{"compound": "orthorhombic ordered Zr0.5Ti0.5C(010) surface", "space_group": "Pmmn, No. 59", "system": "film 7.2 angstroms in thickness", "method": "PET-OMAD-S (machine-learned potential)", "surface energy [J/m²]": 2.68}
{"compound": "monoclinic La2SO6(001) surface", "space_group": "C2/c, No. 15", "system": "film 12.1 angstroms in thickness", "method": "PET-OMAD-S (machine-learned potential)", "surface energy [J/m²]": 0.50}
{"compound": "MoSi2-type Hf2Cu(001) surface", "space_group": "I4/mmm, No. 139", "system": "film 22.0 angstroms in thickness", "method": "DFT (PBEsol)", "surface energy [J/m²]": 2.75}
{"compound": "NiAs-type chromium monotelluride(10-10) surface", "system": "film 10.7 angstroms in thickness", "method": "DFT (PBE)", "surface energy [J/m²]": 0.42}
{"compound": "trigonal LaYO3 (lanthanum yttrium oxide)", "space_group": "P3m1, No. 156", "system": "(11-20) surface, film 5.7 angstroms in thickness", "method": "PW91", "remark": "doubtful: it includes the strain energy of another functional's geometry", "surface energy [J/m²]": 1.25}
{"compound": "α-cristobalite silica(001) surface", "system": "film 6.9 angstroms in thickness", "method": "DFT (PBE)", "remark": "doubtful: it includes the strain energy of another functional's geometry", "surface energy [J/m²]": 2.09, "experiment": "SiO2 (amorphous): mean surface energy = 0.26 J/m² (296 K, total surface energy, anhydrous, heat of solution)"}
{"compound": "wurtzite cadmium oxide(10-10) surface", "system": "film 15.5 angstroms in thickness", "method": "PBE+D2", "remark": "doubtful: it includes the strain energy of another functional's geometry", "surface energy [J/m²]": 1.19, "experiment": "CdO (Fm-3m): mean surface energy = 0.5 J/m² (rough surface enthalpy from heat of dissolution of powder, heat of solution calorimetry)"}
{"compound": "orthorhombic ordered W0.5Mo0.5(100) surface", "space_group": "Cmmm, No. 65", "system": "film 9.5 angstroms in thickness", "method": "DFT (PBE)", "surface energy [J/m²]": 3.60}